DFT results

Formula  Space group  System  Method  Calculated E_g [eV]
Hf₃Zr₃GaBi₂  P-62m  (11-20)-plane biaxial strain: +4.5%, cell clamped out of plane  DFT-PBEsol  0.0
C₇H₇BrN₂S  P-1  external pressure of 2 GPa  HSE06+D3  4.2